Computed values

Task: estimate the r2SCAN result for LaCoSbS (R-3m).
Answer: density ρ 5.969 g/cc, mean nearest-neighbour (NN) spacing 2.583 Å, lattice parameter a 4.390 Å, length of lattice vector c 35.17 Å and ⟨d⟩ from the Co site to its 4 NNs 2.540 Å

Task: estimate the r2SCAN result for Ta5Mn4Rh (P4/mmm, #123).
Answer: density ρ 14.08 g/cc, mean nearest-neighbour (NN) spacing 2.638 Å, lattice parameter a 3.049 Å and ⟨d⟩ from the Rh site to its 8 NNs 2.763 Å

Task: estimate the HSE06 result for MgAgInTe3 (Cm, #8).
Answer: density ρ 5.115 g/cc, mean nearest-neighbour (NN) spacing 2.781 Å, lattice parameter a 15.18 Å, cell parameter along the b axis 4.580 Å, length of lattice vector c 6.508 Å and conventional unit-cell parameter β 115.3 deg

Task: estimate the r2SCAN result for Ga4NPAs2 (P-4m2, #115).
Answer: density ρ 5.218 g/cc, mean nearest-neighbour (NN) spacing 2.270 Å, lattice parameter a 3.780 Å, length of lattice vector c 10.55 Å and mean first-shell distance at the Ga site 2.284 Å

Task: estimate the r2SCAN result for LaIr2Ga2 (P4/nmm, #129).
Answer: density ρ 11.63 g/cc, mean nearest-neighbour (NN) spacing 2.658 Å, lattice parameter a 4.311 Å, length of lattice vector c 10.18 Å and mean first-shell distance at the Ir site 2.512 Å

Task: estimate the PBEsol result for Mn4Co8ZnIn3 (Pm-3m) (-1% biaxial strain in the (110) plane).
Answer: density ρ 9.409 g/cc, mean nearest-neighbour (NN) spacing 2.451 Å, shortest Mn–X distance (X in the first shell) 2.457 Å, distance from Mn to its farthest first-shell neighbor 2.905 Å and lattice strain Δd/d0 of the (110) planes 0.731 %

Task: estimate the r2SCAN result for Nb8CuNi3Ga12 (R-3m, #166).
Answer: density ρ 8.620 g/cc, mean nearest-neighbour (NN) spacing 2.587 Å, lattice parameter a 10.13 Å, length of lattice vector c 11.82 Å and mean first-shell distance at the Ga site 2.641 Å

Task: estimate the PBEsol result for HgInAs (C2/m, #12).
Answer: density ρ 9.317 g/cc, mean nearest-neighbour (NN) spacing 2.792 Å, lattice parameter a 5.795 Å, cell parameter along the b axis 5.691 Å, length of lattice vector c 8.808 Å and conventional unit-cell parameter β 106.7 deg